Simulation summary

r2SCAN run on V4CrS4 (space group I4/m) finished: volume = 14 Å³ per atom
SevenNet-0+D3(BJ) (machine-learned potential) run on In3Ga4P3Sb4 (space group R3m), at 8 GPa finished: volume = 24 Å³ per atom
PET-OMat-S (machine-learned potential) run on UPt2Sn (space group P6_3/mmc), +0.8% biaxial strain in the (0001) plane (remark: doubtful: it relaxed to a cell whose proportions differ from the given one's by over 8%) finished: volume = 23 Å³ per atom
HSE06 run on LuCr2AlO6 (space group R3) finished: net magnetic moment = 0.6 μB per atom
PET-MAD-S 1.6 (machine-learned potential) run on anti-Ruddlesden–Popper Ca4Bi2O, +1.5% uniaxial strain along [100] finished: energy relative to the unstrained cell = 1.469 meV/atom, uniaxial stress, positive in tension = 1.206 GPa
HSE06 run on MgZrTe2 (space group P6_3/mmc) finished: lattice constant a = 4.039 Å, lattice constant c = 14.11 Å, density = 6.179 g/cm³, mean distance to the nearest neighbour = 2.915 Å, shortest distance from Zr to its first shell of neighbours = 2.941 Å, longest distance from Zr to its first shell of neighbours = 2.941 Å
PET-MAD-S 1.6 (machine-learned potential) run on ScAlPAs (space group I4_1md) (remark: without LO-TO splitting) finished: highest zone-center phonon frequency = 329 cm⁻¹
r2SCAN run on Hf2AlO (space group P6_3/mmc) finished: formation energy = -1.4 eV per atom
LDA run on CaZn (space group Pnma) finished: formation energy = -0.2 eV per atom
SevenNet-l3i5 (machine-learned potential) run on V2Ta3W2C7 (space group R3m) (remark: without LO-TO splitting) finished: highest zone-center phonon frequency = 676 cm⁻¹
PET-OMat-S (machine-learned potential) run on MnCo7 (space group I4/mmm) finished: volume = 11 Å³ per atom
HSE06 run on Ga2Si2S5O (space group Cm) finished: volume = 18 Å³ per atom
HLE16 run on In2Se5 (space group Cc) finished: hole mass (harmonic mean over directions) = 1.783 m_e
r2SCAN run on Sr2Fe2BiPN (space group Cm) finished: density of states within about 0.2 eV of the Fermi level = 0.291 states/eV per atom, spin polarisation near the Fermi level = 17.81 %, largest spin moment on one atom = 2.667 μB
r2SCAN run on K2ScTlCl6 (space group R3), R3 order with 30% unlike pairs finished: energy relative to the R3 order with 100% unlike pairs = -2.965 meV/atom
PET-MAD-S 1.6 (machine-learned potential) run on ScZnBi (space group I4/mmm) finished: bulk modulus = 59 GPa